Relaxed structures from a DFT study of S on N's site next to S on N's site in BN (F-43m)

They can include metastable forms and reference structures, such as a clean host or a free molecule. Learned potentials proposed many of the starting structures, and made any amorphous part.

A periodic cell (B128N126S2), relaxed in DD-r2SCAN (22.4% exact exchange):
256
Lattice="-7.1836 7.1836 7.1836 7.1836 -7.1836 7.1836 7.1836 7.1836 -7.1836" pbc="T T T"
N 8.076 4.537 -4.538
N 6.277 6.31 -4.51
B 5.357 5.442 -3.628
S 8.082 2.691 -2.687
N 6.244 4.565 -2.744
N 4.473 6.307 -2.702
N 4.49 9.875 -2.694
B 5.265 3.712 -1.93
B 3.563 5.412 -1.803
B 7.185 5.426 -1.799
B 5.382 7.195 -1.801
B 3.592 8.983 -1.8
B 9.115 3.72 -1.7
N 2.687 2.696 -0.892
S 6.262 2.678 -0.872
N 9.918 2.707 -0.871
N 4.458 4.518 -0.905
N 8.132 4.568 -0.86
N 2.684 6.293 -0.903
N 6.284 6.294 -0.899
N 4.492 8.082 -0.903
N 2.693 9.874 -0.902
N 4.425 0.892 -0.833
B 1.787 1.794 0.007
B 8.996 1.784 0.005
B 3.563 3.593 0.013
B 1.789 5.386 -0.006
B 5.387 5.404 0
B 3.595 7.185 -0.01
B 1.801 8.979 -0.011
B 1.794 12.571 -0.012
B 7.317 3.717 0.119
B 5.222 1.707 0.184
N 0.894 -0.884 0.883
N 8.089 -0.927 0.939
N 2.673 0.895 0.917
N 9.883 0.894 0.903
N 0.894 2.695 0.901
N 8.114 2.7 0.93
N 2.685 4.492 0.9
N 6.292 4.519 0.929
N 0.899 6.274 0.882
N 4.493 6.285 0.895
N 2.707 8.076 0.879
N 0.902 9.881 0.886
N 6.262 0.868 0.972
N 4.424 2.704 0.98
B 1.785 0.004 1.799
B 5.376 -0.029 1.836
B 8.978 -0.009 1.804
B 12.566 0.015 1.784
B -0.005 1.8 1.797
B 3.545 1.794 1.845
B 7.176 1.787 1.825
B 10.779 1.796 1.799
B -1.795 3.59 1.8
B 1.783 3.592 1.804
B 5.377 3.597 1.83
B 9.007 3.596 1.823
B -0.008 5.377 1.788
B 3.592 5.385 1.796
B 7.191 5.413 1.824
B 1.807 7.161 1.761
B 5.396 7.184 1.795
B 0.006 8.981 1.768
B 3.623 8.977 1.763
B 1.802 10.78 1.771
B -0.004 12.604 1.759
N 0.924 8.049 2.636
N -0.927 9.901 2.637
N 2.74 9.871 2.647
N 4.495 -2.697 2.696
N 2.691 -0.894 2.697
N 6.284 -0.914 2.714
N 9.876 -0.896 2.697
N 0.89 0.901 2.699
N 4.474 0.893 2.717
N 8.082 0.896 2.702
N 11.671 0.903 2.691
N -0.898 2.693 2.695
N 2.669 2.695 2.719
N 6.282 2.697 2.706
N 9.884 2.69 2.701
N 0.893 4.487 2.693
N 4.489 4.495 2.705
N 8.083 4.492 2.701
N -0.9 6.263 2.666
N 2.701 6.276 2.686
N 6.29 6.294 2.705
N 4.503 8.075 2.685
B -0.005 7.15 3.541
B 1.919 8.872 3.464
B -1.801 8.963 3.549
B -0.102 10.897 3.457
B 7.187 -3.599 3.598
B 1.801 -1.775 3.586
B 5.393 -1.801 3.601
B 8.974 -1.797 3.591
B -0.007 0.013 3.586
B 3.588 0.002 3.604
B 7.182 -0.004 3.598
B 10.765 0.013 3.588
B -1.799 1.801 3.591
B 1.781 1.8 3.606
B 5.382 1.794 3.603
B 8.978 1.797 3.596
B -3.59 3.592 3.594
B -0.01 3.594 3.596
B 3.584 3.593 3.603
B 7.186 3.594 3.599
B -1.827 5.395 3.606
B 1.792 5.381 3.591
B 5.394 5.387 3.6
B -3.577 7.149 3.608
B 3.619 7.159 3.584
N -0.913 8.023 4.339
N -2.754 6.222 4.444
N 8.083 -4.493 4.494
N 6.288 -2.699 4.495
N 9.869 -2.691 4.485
N 2.744 -2.644 4.495
N 0.898 -0.888 4.488
N 4.505 -0.885 4.496
N 8.08 -0.898 4.491
N -0.901 0.9 4.489
N 2.689 0.901 4.497
N 6.287 0.901 4.493
N 9.872 0.903 4.489
N 0.89 2.693 4.497
N 4.487 2.695 4.494
N 8.077 2.691 4.49
N -0.903 4.482 4.49
N 2.692 4.487 4.493
N 6.289 4.489 4.492
N 9.861 4.471 4.489
N 0.896 6.274 4.485
N 4.502 6.276 4.49
N 2.734 8.047 4.474
N -4.489 8.077 4.494
N -2.724 9.881 4.453
B 7.186 -5.388 5.389
B 5.394 -3.591 5.391
B 8.974 -3.593 5.388
B 3.627 -1.763 5.393
B 7.184 -1.797 5.389
B 1.8 0.012 5.394
B 5.396 0.008 5.39
B 8.973 0.006 5.385
B -0.003 1.8 5.39
B 3.591 1.798 5.392
B 7.184 1.798 5.386
B -1.798 3.593 5.387
B 1.793 3.589 5.393
B 5.389 3.592 5.389
B 8.978 3.589 5.381
B -3.584 5.391 5.359
B -0.012 5.363 5.396
B 3.597 5.378 5.389
B 7.187 5.39 5.387
B 1.816 7.145 5.388
B -5.384 7.18 5.389
B 5.392 7.183 5.386
B -3.61 8.964 5.398
B 3.61 8.976 5.383
B -0.31 8.394 5.646
B -1.566 7.374 5.655
N 8.08 -6.282 6.285
N 6.287 -4.491 6.285
N 4.503 -2.687 6.29
N 8.081 -2.697 6.283
N 2.713 -0.873 6.293
N 6.29 -0.896 6.285
N 0.897 0.9 6.287
N 4.496 0.905 6.286
N 8.081 0.9 6.282
N -0.896 2.69 6.285
N 2.692 2.692 6.284
N 6.287 2.696 6.283
N -2.701 4.475 6.284
N 0.903 4.477 6.291
N 4.491 4.487 6.282
N 8.079 4.489 6.282
N -0.883 6.19 6.343
N -4.502 6.275 6.285
N 2.708 6.266 6.286
N 6.286 6.29 6.281
N 0.956 7.981 6.336
N 4.493 8.08 6.283
B 7.183 -7.175 7.175
B 5.39 -5.386 7.182
B 3.621 -3.586 7.207
B 7.181 -3.594 7.183
B 5.395 -1.793 7.187
B 1.83 -1.741 7.213
B 0.004 0.01 7.189
B 3.604 0.013 7.189
B 7.185 -0.001 7.178
B -1.788 1.797 7.177
B 1.797 1.796 7.186
B 5.389 1.799 7.179
B -3.589 3.59 7.172
B 0 3.585 7.188
B 3.587 3.59 7.178
B 7.183 3.597 7.173
B -1.804 5.349 7.191
B 1.794 5.376 7.192
B 5.385 5.394 7.173
B -0.014 7.127 7.214
B -3.626 7.155 7.193
B 3.593 7.179 7.181
N 6.284 -6.279 8.075
N 4.5 -4.492 8.087
N 2.708 -2.684 8.092
N 6.288 -2.701 8.076
N 0.902 -0.877 8.095
N 4.494 -0.896 8.079
N -0.894 0.898 8.081
N 2.694 0.902 8.08
N 6.288 0.899 8.072
N -2.679 2.689 8.068
N 0.898 2.689 8.083
N 4.48 2.696 8.066
N -4.489 4.489 8.075
N -0.898 4.468 8.099
N 2.692 4.485 8.081
N 6.28 4.503 8.063
N -2.703 6.269 8.095
N 4.487 6.29 8.075
B 5.366 3.603 8.942
B 3.599 -1.793 8.989
B 1.801 0.007 8.99
B 5.388 -0.006 8.975
B 0.004 1.794 8.984
B 3.588 1.79 8.974
B -1.788 3.583 8.982
B 1.791 3.586 8.978
B -3.593 5.382 8.981
B 0.002 5.368 8.997
B 3.582 5.393 8.97
N 4.49 -2.71 9.867
N 2.683 -0.898 9.868
N 0.9 0.901 9.884
N 4.481 0.893 9.858
N -0.895 2.687 9.883
N 2.685 2.692 9.868
N 0.897 4.478 9.888
N 4.475 4.503 9.859
B 3.566 3.593 10.747
B 1.801 -1.797 10.779
B 0.006 0.005 10.784
B -1.788 1.791 10.774
B 1.8 1.79 10.78
B -3.57 3.595 10.77
N 0.899 -0.897 11.675
N -0.896 0.899 11.676
N -2.688 2.693 11.672

A periodic cell (B128N126S2, charge +2), relaxed in r2SCAN:
256
Lattice="-7.2192 7.2192 7.2192 7.2192 -7.2192 7.2192 7.2192 7.2192 -7.2192" pbc="T T T"
N 8.116 6.315 -6.316
N 6.312 6.331 -4.526
B 5.4 5.449 -3.646
B 9.019 5.418 -3.615
N 6.302 4.551 -2.748
N 4.499 6.333 -2.718
B 5.262 3.745 -1.955
B 3.581 1.808 -1.807
B 9.049 3.614 -1.831
B 3.571 5.449 -1.818
B 7.212 5.469 -1.837
B 5.404 7.238 -1.814
B 3.61 9.031 -1.799
B 1.808 10.834 -1.794
N 0.901 0.906 -0.898
N 2.7 2.71 -0.902
S 6.287 2.707 -0.93
N 9.963 2.7 -0.938
N 4.47 4.551 -0.916
N 8.151 4.591 -0.932
N 2.692 6.331 -0.905
N 6.308 6.335 -0.91
N 4.508 8.129 -0.904
N 2.706 9.929 -0.901
N 0.9 11.73 -0.9
B 9.165 1.674 -0.137
B -0.001 0 0
B 1.794 1.803 0.006
B -0.001 3.608 0
B 3.578 3.615 -0.001
B 7.218 3.896 0
B 1.796 5.418 -0.003
B 5.381 5.469 -0.005
B -0.001 7.22 0
B 3.598 7.234 -0.004
B 1.802 9.027 0
B -0.001 10.827 0
B 3.608 10.827 0.003
B 1.796 12.627 0.004
B 5.271 1.674 0.138
N 6.269 0.832 0.95
N 2.694 0.896 0.912
N 9.959 0.872 0.892
N 0.9 2.707 0.903
N 4.473 2.7 0.939
S 8.149 2.707 0.931
N -0.901 4.511 0.901
N 2.702 4.513 0.901
N 6.285 4.591 0.933
N 0.902 6.315 0.899
N 4.498 6.334 0.9
N -0.899 8.125 0.902
N 2.705 8.126 0.898
N 0.901 9.926 0.901
N 2.7 11.725 0.904
B 5.373 -0.061 1.845
B 1.792 -0.005 1.811
B 9.023 -0.021 1.805
B 12.636 0.006 1.795
B -0.002 1.807 1.804
B 3.57 1.793 1.84
B 10.855 1.808 1.808
B -1.795 3.615 1.809
B 1.797 3.606 1.806
B 5.387 3.614 1.832
B 0.003 5.408 1.798
B 3.603 5.418 1.802
B 7.224 5.469 1.838
B -1.796 7.225 1.801
B 1.809 7.215 1.794
B 5.414 7.232 1.805
B 0.004 9.022 1.795
B 3.616 9.024 1.795
B 1.804 10.825 1.798
B -0.004 12.637 1.798
B 7.081 1.674 1.948
B 9.174 3.745 1.956
N 2.698 -0.908 2.712
N 6.305 -0.925 2.727
N 9.92 -0.9 2.702
N 0.896 0.906 2.707
N 4.491 0.888 2.728
N 8.11 0.872 2.741
N 11.732 0.908 2.704
N -0.902 2.71 2.708
N 2.693 2.704 2.719
N 6.279 2.7 2.746
N -2.693 4.521 2.717
N 0.903 4.506 2.702
N 4.507 4.513 2.711
N 8.134 4.551 2.749
N -0.897 6.31 2.698
N 2.711 6.311 2.699
N 6.319 6.334 2.72
N -2.705 8.127 2.706
N 0.91 8.115 2.695
N 4.518 8.122 2.701
N -0.903 9.929 2.702
N 2.718 9.924 2.695
N 0.899 11.732 2.704
N 9.97 2.72 2.752
B 7.216 -3.611 3.61
B 5.407 -1.821 3.624
B 9.011 -1.804 3.607
B -0.005 0.015 3.6
B 3.594 -0.01 3.625
B 7.206 -0.03 3.644
B 10.821 0.011 3.604
B -1.801 1.811 3.612
B 1.793 1.805 3.618
B 5.379 1.793 3.649
B 9.026 1.808 3.638
B -3.574 3.62 3.647
B 0.001 3.608 3.61
B 3.6 3.605 3.618
B 7.22 3.615 3.64
B -1.794 5.416 3.613
B 1.81 5.398 3.596
B 5.417 5.418 3.615
B -3.604 7.23 3.616
B 0.011 7.189 3.576
B 3.624 7.209 3.595
B -1.809 9.027 3.582
B 1.838 9.012 3.571
B -0.003 10.835 3.58
N 8.119 -4.51 4.513
N 2.71 -2.706 4.509
N 6.314 -2.713 4.518
N 9.91 -2.698 4.503
N 0.898 -0.885 4.5
N 4.506 -0.908 4.521
N 8.114 -0.91 4.522
N -0.906 0.909 4.509
N 2.699 0.903 4.519
N 6.307 0.896 4.525
N 9.922 0.908 4.514
N -2.694 2.712 4.526
N 0.898 2.707 4.515
N 4.499 2.704 4.526
N 8.12 2.71 4.518
N -4.503 4.521 4.527
N -0.898 4.512 4.515
N 2.709 4.505 4.509
N 6.318 4.513 4.517
N -2.703 6.32 4.518
N 0.912 6.294 4.493
N 4.519 6.311 4.508
N -4.515 8.127 4.516
N -0.893 8.091 4.479
N 2.726 8.107 4.493
N -2.753 9.939 4.468
N 0.938 9.919 4.474
B 0.136 8.893 5.273
B 7.219 -5.412 5.416
B 5.42 -3.613 5.414
B 9.012 -3.605 5.411
B 3.614 -1.802 5.419
B 7.214 -1.811 5.422
B 1.803 0.013 5.415
B 5.408 -0.005 5.426
B 9.013 0.006 5.419
B -0.002 1.81 5.416
B 3.601 1.805 5.425
B 7.213 1.803 5.425
B -1.797 3.61 5.424
B 1.804 3.606 5.415
B 5.413 3.606 5.422
B -3.607 5.416 5.427
B 0.006 5.4 5.408
B 3.622 5.398 5.408
B 7.221 5.418 5.423
B -5.419 7.225 5.425
B -1.806 7.198 5.415
B 1.844 7.158 5.375
B 5.425 7.215 5.409
B 3.647 9.012 5.38
N 6.317 -4.512 6.317
N 4.515 -2.707 6.319
N 8.118 -2.709 6.319
N 2.719 -0.885 6.32
N 6.315 -0.904 6.321
N 0.9 0.907 6.318
N 4.512 0.906 6.322
N 8.116 0.906 6.318
N -0.901 2.709 6.32
N 2.703 2.707 6.32
N 6.316 2.707 6.319
N -2.706 4.512 6.322
N 0.903 4.51 6.316
N 4.517 4.506 6.316
N -4.523 6.31 6.324
N -0.903 6.309 6.318
N 2.725 6.294 6.306
N 6.32 6.315 6.317
N -2.742 8.091 6.328
N 0.948 8.051 6.271
N 4.523 8.115 6.308
B 5.423 -5.416 7.214
B 3.639 -3.604 7.221
B 5.421 -1.802 7.223
B 1.836 -1.75 7.225
B -0.001 0.019 7.22
B 3.619 0.015 7.224
B -1.805 1.81 7.218
B 1.803 1.81 7.221
B 5.415 1.807 7.221
B -0.001 3.607 7.22
B 3.609 3.608 7.217
B -1.812 5.4 7.227
B 1.81 5.4 7.212
B 5.421 5.408 7.216
B -3.645 7.189 7.232
B -0.001 7.172 7.22
B 3.643 7.189 7.207
N 6.316 -6.313 8.118
N 4.517 -4.51 8.122
N 2.747 -2.668 8.136
N 0.909 -0.884 8.13
N 4.525 -0.888 8.125
N -0.902 0.907 8.121
N 2.709 0.909 8.124
N -2.706 2.707 8.119
N 0.899 2.709 8.119
N 4.511 2.71 8.121
N -0.905 4.51 8.124
N 2.704 4.512 8.117
N 6.317 4.511 8.12
N -2.728 6.294 8.133
N 0.901 6.309 8.121
N 4.521 6.31 8.115
B 3.646 -1.77 9.038
B 1.813 0.019 9.034
B 0 1.81 9.024
B 3.607 1.811 9.019
B -1.806 3.606 9.025
B 1.795 3.61 9.016
B 5.409 3.615 9.014
B -3.624 5.398 9.031
B -0.008 5.4 9.031
B 3.605 5.416 9.012
N 2.718 -0.886 9.938
N 0.904 0.909 9.93
N -0.9 2.707 9.924
N 2.692 2.712 9.913
N -2.711 4.505 9.93
N 0.896 4.512 9.925
N 4.501 4.521 9.912
B 0.003 0.015 10.839
B -1.796 1.805 10.821
B 1.798 1.811 10.828
B -3.603 3.605 10.821
B 3.572 3.62 10.792
B 1.817 -1.77 10.866
N 0.905 -0.888 11.746
N -0.898 0.906 11.733
N -2.695 2.704 11.72

A periodic cell (B128N126S2), relaxed in r2SCAN:
256
Lattice="-7.2192 7.2192 7.2192 7.2192 -7.2192 7.2192 7.2192 7.2192 -7.2192" pbc="T T T"
N 8.116 4.559 -4.56
N 6.308 6.342 -4.532
B 5.384 5.468 -3.645
N 6.275 4.587 -2.757
S 8.12 2.702 -2.699
N 4.495 6.338 -2.715
N 4.512 9.924 -2.707
B 5.292 3.729 -1.937
B 3.581 5.439 -1.812
B 7.22 5.452 -1.808
B 5.409 7.231 -1.81
B 3.609 9.028 -1.809
B 9.158 3.736 -1.71
N 2.7 2.71 -0.896
S 6.293 2.689 -0.877
N 9.967 2.72 -0.875
N 4.48 4.541 -0.909
N 8.172 4.589 -0.864
N 2.698 6.324 -0.908
N 6.316 6.325 -0.903
N 4.515 8.122 -0.908
N 2.706 9.923 -0.907
N 4.446 0.896 -0.837
B 1.796 1.803 0.008
B 9.04 1.792 0.005
B 3.58 3.611 0.013
B 1.797 5.413 -0.006
B 5.413 5.431 0
B 3.613 7.221 -0.01
B 1.81 9.024 -0.012
B 7.351 3.734 0.118
B 5.248 1.717 0.184
N 0.898 -0.888 0.888
N 8.128 -0.932 0.944
N 2.686 0.899 0.922
N 9.931 0.898 0.907
N 0.898 2.708 0.905
N 8.154 2.713 0.935
N 2.699 4.514 0.905
N 6.323 4.542 0.934
N 0.904 6.306 0.886
N 4.515 6.316 0.9
N 2.72 8.116 0.883
N 0.907 9.93 0.89
N 6.293 0.872 0.977
N 4.446 2.717 0.984
B 1.794 0.004 1.808
B 5.403 -0.029 1.845
B 9.022 -0.01 1.813
B 12.628 0.015 1.793
B -0.006 1.809 1.807
B 7.211 1.795 1.835
B 10.832 1.805 1.807
B -1.804 3.608 1.809
B 1.792 3.61 1.813
B 5.403 3.615 1.84
B 9.051 3.614 1.831
B -0.008 5.404 1.797
B 3.61 5.412 1.805
B 7.226 5.439 1.833
B 1.816 7.197 1.769
B 5.423 7.22 1.804
B 0.007 9.025 1.777
B 3.642 9.021 1.772
B 1.812 10.833 1.78
B -0.004 12.666 1.768
B 3.563 1.803 1.854
N 0.93 8.089 2.648
N -0.931 9.951 2.65
N 4.518 -2.711 2.71
N 8.121 -2.719 2.718
N 2.705 -0.898 2.71
N 6.315 -0.919 2.728
N 9.925 -0.9 2.71
N 0.894 0.906 2.712
N 4.496 0.898 2.73
N 8.121 0.9 2.716
N 11.728 0.908 2.705
N -0.903 2.706 2.709
N 2.682 2.709 2.733
N 6.313 2.71 2.719
N 9.933 2.704 2.715
N 0.898 4.509 2.707
N 4.511 4.517 2.719
N 8.124 4.515 2.714
N -0.904 6.294 2.679
N 2.714 6.307 2.699
N 6.322 6.325 2.718
N 4.526 8.115 2.698
N 2.754 9.92 2.66
B 1.928 8.918 3.482
B -0.101 10.95 3.476
B 7.222 -3.617 3.616
B 1.81 -1.784 3.604
B 5.42 -1.81 3.619
B 9.019 -1.806 3.609
B -0.007 0.013 3.604
B 3.606 0.002 3.622
B 7.218 -0.004 3.616
B 10.819 0.012 3.606
B -1.808 1.81 3.609
B 1.789 1.809 3.624
B 5.408 1.803 3.621
B 9.023 1.806 3.613
B -3.608 3.61 3.612
B -0.01 3.612 3.614
B 3.601 3.611 3.622
B 7.221 3.612 3.617
B -1.835 5.422 3.624
B 1.801 5.408 3.609
B 5.42 5.414 3.618
B -3.594 7.186 3.626
B -0.005 7.186 3.557
B 3.636 7.195 3.602
B -1.809 9.007 3.565
N -0.917 8.063 4.356
N 8.123 -4.515 4.516
N 2.757 -2.658 4.518
N 6.319 -2.712 4.518
N 9.918 -2.704 4.507
N 0.902 -0.892 4.51
N 4.527 -0.889 4.519
N 8.12 -0.902 4.514
N -0.905 0.905 4.511
N 2.702 0.905 4.52
N 6.318 0.905 4.515
N 9.921 0.907 4.511
N 0.895 2.707 4.519
N 4.509 2.709 4.516
N 8.117 2.705 4.512
N -0.908 4.505 4.513
N 2.706 4.51 4.515
N 6.32 4.512 4.514
N 9.911 4.494 4.511
N -2.764 6.256 4.469
N 0.9 6.305 4.507
N 4.524 6.307 4.512
N -4.511 8.117 4.517
N 2.748 8.087 4.496
N -2.737 9.929 4.475
B 7.221 -5.414 5.416
B 5.421 -3.609 5.418
B 9.019 -3.61 5.415
B 3.645 -1.772 5.419
B 7.219 -1.806 5.416
B 1.809 0.012 5.421
B 5.423 0.008 5.417
B 9.018 0.006 5.412
B -0.003 1.809 5.417
B 3.609 1.807 5.419
B 7.219 1.807 5.413
B -1.807 3.611 5.414
B 1.802 3.606 5.42
B 5.416 3.61 5.415
B 9.023 3.608 5.408
B -3.601 5.418 5.386
B -0.012 5.389 5.424
B 3.615 5.404 5.416
B 7.222 5.417 5.413
B -5.411 7.216 5.416
B 1.825 7.181 5.415
B 5.419 7.218 5.413
B -3.628 9.008 5.426
B 3.628 9.021 5.41
B -1.582 7.403 5.674
B -0.313 8.436 5.67
N 8.12 -6.313 6.316
N 6.318 -4.513 6.316
N 4.525 -2.7 6.322
N 8.12 -2.71 6.314
N 2.726 -0.878 6.324
N 6.321 -0.9 6.316
N 0.902 0.904 6.319
N 4.518 0.909 6.317
N 8.121 0.905 6.313
N -0.9 2.703 6.317
N 2.705 2.705 6.316
N 6.318 2.71 6.314
N -2.714 4.498 6.316
N 0.907 4.499 6.322
N 4.514 4.509 6.313
N 8.119 4.511 6.313
N -4.524 6.306 6.316
N 2.721 6.297 6.317
N 6.317 6.321 6.312
N 4.515 8.12 6.314
N -0.888 6.221 6.374
N 0.959 8.02 6.366
B 7.219 -7.21 7.211
B 5.417 -5.413 7.218
B 3.639 -3.604 7.242
B 7.217 -3.611 7.219
B 1.839 -1.751 7.248
B 5.421 -1.802 7.222
B 0.004 0.01 7.225
B 3.621 0.013 7.224
B 7.221 -0.001 7.213
B -1.797 1.806 7.212
B 1.806 1.805 7.222
B 5.416 1.808 7.214
B -3.607 3.608 7.207
B 0 3.602 7.224
B 3.605 3.607 7.214
B 7.219 3.616 7.208
B -5.416 5.414 7.208
B -1.812 5.375 7.227
B 1.803 5.402 7.228
B 5.412 5.42 7.209
B -3.644 7.191 7.228
B -0.014 7.162 7.249
B 3.611 7.215 7.216
N 6.315 -6.31 8.116
N 4.522 -4.514 8.127
N 2.721 -2.698 8.132
N 6.319 -2.714 8.116
N 0.907 -0.882 8.135
N 4.516 -0.9 8.119
N -0.898 0.902 8.121
N 2.707 0.907 8.12
N 6.32 0.904 8.111
N -2.692 2.703 8.108
N 0.902 2.702 8.124
N 4.503 2.71 8.106
N -4.511 4.511 8.115
N -0.902 4.49 8.139
N 2.705 4.507 8.121
N 6.311 4.525 8.103
N -2.717 6.3 8.135
N 4.51 6.321 8.115
B 3.617 -1.802 9.034
B 1.81 0.007 9.035
B 5.415 -0.006 9.019
B 0.004 1.803 9.029
B 3.606 1.799 9.018
B -1.797 3.601 9.027
B 1.801 3.604 9.023
B 5.393 3.621 8.986
B -3.611 5.409 9.026
B 0.002 5.395 9.041
B 3.6 5.419 9.015
N 4.512 -2.722 9.916
N 2.697 -0.902 9.918
N 0.905 0.905 9.934
N 4.503 0.898 9.907
N -0.899 2.7 9.932
N 2.699 2.705 9.918
N 4.497 4.525 9.908
B 1.81 -1.806 10.832
B 0.006 0.005 10.837
B -1.797 1.8 10.828
B 1.809 1.799 10.834
B -3.587 3.613 10.823
B 3.584 3.61 10.801
N 0.903 -0.901 11.733
N -0.9 0.903 11.734
N -2.701 2.706 11.73
